DFT results

## amorphous SiO2 with 4.1 Si-CH3 per nm², C atom (in a molecule with no bond to the surface; bonded to 4 C) of intact adsorbed dicobalt hexacarbonyl tert-butylacetylene, coverage 0.69 per nm²
HSE06 ΔSCF on r²SCAN+rVV10 geometries results
remark: not checked against measurements; one small patch, and a learned potential made the glass
core-level C 1s binding-energy shift (relative to C bonded to 4 C in gaseous CCTBA): -0.95 eV